Computed values

Q: What does DFT-HSE06 give for a Ni_{Al} center in AlN (N↑ − N↓ equivalent to 2 μB at q = +1 and 3 μB at q = 0) (remark: such energies were too low in their lab check)?
A: The vertical emission energy for radiative capture of an electron by the defect in charge state +1 is 4.87 eV and the E_opt (vertical), hole photoionization to the valence band from charge +1 is 0.72 eV.

Q: What does DFT-r2SCAN give for an Ag_{Si} center in beta-N₄Si₃ (N↑ − N↓ equivalent to 3 μB at q = 0 and 2 μB at q = -1) (remark: such energies were too low in their lab check)?
A: The vertical emission energy for radiative capture of an electron by the defect in charge state 0 is 3.85 eV and the E_opt (vertical), hole photoionization to the valence band from charge 0 is 1.14 eV.

Q: What does HISS give for a Tiᵢ center in GaN (N↑ − N↓ equivalent to 1 μB at q = +3 and 2 μB at q = +2) (remark: such values missed their lab check)?
A: The vertical emission energy for radiative capture of an electron by the defect in charge state +3 is 0.77 eV, the vertical photoionization energy for electron emission from charge state +2 is 2.81 eV, the vertical PL energy, valence band hole captured by the defect at q = +2 is 1.25 eV and the E_opt (vertical), hole photoionization to the valence band from charge +3 is 3.29 eV.

Task: estimate the HISS result for a Fe_{Si} center in Si (N↑ − N↓ equivalent to 3 μB at q = +1 and 4 μB at q = 0) (remark: a lower electronic state was found; the spin is unsure; such values missed their lab check).
Answer: vertical emission energy for radiative capture of an electron by the defect in charge state +1 1.17 eV, vertical photoionization energy for electron emission from charge state 0 1.34 eV, vertical PL energy, valence band hole captured by the defect at q = 0 0.08 eV and E_opt (vertical), hole photoionization to the valence band from charge +1 0.25 eV